Simulation summary

tantalum silicide (TaSi2) (space group P6222, No. 180), substitutional yttrium impurity at the tantalum site
functional: RPBE on r2SCAN geometries
remark: not checked against measurements
solution energy (against bulk Y and bulk Ta): 1.38 eV

NbAl3 (space group I4/mmm), Au on Nb's site
functional: optB86b-vdW on r2SCAN geometries
remark: not checked against measurements
solution energy (against bulk Au and bulk Nb): 1.83 eV

OsAl (space group Pm-3m), Y on Os's site
functional: r²SCAN
remark: not checked against measurements
solution energy (against bulk Y and bulk Os): 1.48 eV

zirconium boride (ZrB2) (space group P6/mmm, No. 191), substitutional palladium impurity at the boron site
functional: PBEsol on r2SCAN geometries
remark: not checked against measurements; may not be converged with the cell's size
solution energy (against bulk Pd and bulk B): 3.98 eV

organosilicate glass (SiCOH) with CH3/Si = 1 (Si22C22O33H66 model), one NO molecule, lowest-energy site in one cell, centered 2.36 Å from the nearest atom of the pristine glass, shortest contact O–H 2.67 Å
functional: r2SCAN+rVV10
remark: not checked against measurements; the glass is a bond-switching model; the search can miss sites where the gas takes an electron or reacts
solution energy (from the free gas, negative if bound): -0.30 eV
zero-point correction to the solution energy: 0.03 eV

Ta (space group P42/mnm, No. 136), sulfur interstitial, lowest-energy site, S coordinated by 7 Ta, relative to gas-phase S2
functional: r²SCAN
remark: not checked against measurements
solution energy (without zero-point energy): -1.23 eV
solution energy (with zero-point energy): -1.18 eV

vanadium nitride (VN) (space group P-6m2, No. 187), substitutional palladium impurity at the vanadium site
functional: PBEsol on r2SCAN geometries
remark: not checked against measurements
solution energy (against bulk Pd and bulk V): 5.40 eV

hafnium boride (HfB2) (space group P6/mmm, No. 191), niobium interstitial
functional: RPBE on r2SCAN geometries
remark: not checked against measurements; may not be converged with the cell's size; it pushes an atom of B off its site
solution energy (against bulk Nb): 13.71 eV

molybdenum phosphide (MoP) (space group P-6m2, No. 187), germanium interstitial
functional: PBEsol on r2SCAN geometries
remark: not checked against measurements; it pushes an atom of P off its site
solution energy (against bulk Ge): 5.72 eV

zirconium nitride (ZrN) (space group Fm-3m, No. 225), bound P–vacancy pair, with the vacancy on the N site,, P coordinated by 6 Zr, vacancy formation energy included, P from PH3 releasing H2, removed N referenced to elemental N
functional: RPBE on rescaled r2SCAN geometries
remark: not checked against measurements
solution energy (without zero-point energy): 2.84 eV
solution energy (with zero-point energy from r2SCAN): 2.70 eV

titanium aluminum carbide (Ti2AlC) (space group P63/mmc, No. 194), platinum interstitial
functional: r²SCAN
remark: not checked against measurements
solution energy (against bulk Pt): -0.93 eV

tantalum nitride (Ta5N6) (space group P63/mcm, No. 193), substitutional palladium impurity at the tantalum site, most stable of the symmetry-inequivalent sites
functional: PBEsol on r2SCAN geometries
remark: not checked against measurements
solution energy (against bulk Pd and bulk Ta): 3.77 eV

titanium silicide (TiSi2) (space group Fddd, No. 70), substitutional scandium impurity at the titanium site
functional: optB86b-vdW on r2SCAN geometries
remark: not checked against measurements
solution energy (against bulk Sc and bulk Ti): 0.71 eV

molybdenum silicide (MoSi2) (space group I4/mmm, No. 139), substitutional iridium impurity at the silicon site
functional: PBEsol on r2SCAN geometries
remark: not checked against measurements; may not be converged with the cell's size
solution energy (against bulk Ir and bulk Si): 3.20 eV

Ti3SiC2 (space group P63/mmc, No. 194), substitutional potassium impurity at the titanium site, most stable of the symmetry-inequivalent sites
functional: optB86b-vdW on r2SCAN geometries
remark: not checked against measurements
solution energy (against bulk K and bulk Ti): 6.13 eV

extra Ca atom in borosilicate glass with four B to 15 Si, charge q = +1, E_F − E_VBM = E_g/2, mean of the per-cell minimum-energy sites
functional: DD-PBE0 on r2SCAN geometries
remark: not checked against measurements; the glass is a bond-switching model; charge or spin leaves the guest in some cells
solution energy (against a free Ca atom): -2.64 eV

molybdenum carbide (Mo2C) (space group Pbcn, No. 60), substitutional silicon impurity at the carbon site, chemical potentials bounded by the elemental phases or spontaneous vacancy formation, competing compounds not considered
functional: PBEsol on r2SCAN geometries
remark: not checked against measurements
solution energy (Mo-rich, Si from bulk Si): 2.64 eV
solution energy (C-rich, Si from bulk Si): 3.24 eV

molybdenum nitride (MoN) (space group Pnma, No. 62), substitutional gallium impurity at the nitrogen site, chemical potentials bounded by the elemental phases or spontaneous vacancy formation, competing compounds not considered
functional: optB86b-vdW on r2SCAN geometries
remark: not checked against measurements; the perfect host can distort, which makes this less sure
solution energy (Mo-rich, Ga from bulk Ga): 4.16 eV
solution energy (N-rich, Ga from bulk Ga): 5.24 eV

titanium boride (TiB2) (space group P6/mmm, No. 191), substitutional gold impurity at the titanium site, chemical potentials bounded by the elemental phases or spontaneous vacancy formation, competing compounds not considered
functional: RPBE on r2SCAN geometries
remark: not checked against measurements; may not be converged with the cell's size
solution energy (Ti-rich, Au from bulk Au): 7.25 eV
solution energy (B-rich, Au from bulk Au): 4.15 eV

titanium silicide (TiSi) (space group Pnma, No. 62), substitutional indium impurity at the silicon site
functional: optB86b-vdW on r2SCAN geometries
remark: not checked against measurements
solution energy (against bulk In and bulk Si): 2.28 eV

added Y atom in a-Si:H (H content 10 at.%), charge q = +2, E_F − E_VBM = E_g/2, mean of the per-cell minimum-energy sites
functional: PBEsol on r2SCAN geometries
remark: not checked against measurements; a learned potential made the glass; charge or spin leaves the guest in some cells; the glass settled further in some cells; this method may prefer other sites
solution energy (against bulk Y): -1.00 eV
solution energy (against a free Y atom): -5.61 eV

zirconium silicide (ZrSi2) (space group Cmcm, No. 63), substitutional calcium impurity at the zirconium site
functional: optB86b-vdW on r2SCAN geometries
remark: not checked against measurements
solution energy (against bulk Ca and bulk Zr): 1.53 eV

zirconium carbide (ZrC) (space group Fm-3m, No. 225), substitutional rhenium impurity at the zirconium site
functional: RPBE on r2SCAN geometries
remark: not checked against measurements
solution energy (against bulk Re and bulk Zr): 2.96 eV

amorphous TiSi2O6, one Ne atom, at one cell's lowest site, centred 3.03 Å from the nearest atom of the undisturbed glass, closest contact Ne to O 3.03 Å
functional: r2SCAN on r2SCAN+rVV10 geometries
remark: not checked against measurements; a learned potential made the glass
solution energy (from the free gas, negative if bound): -0.07 eV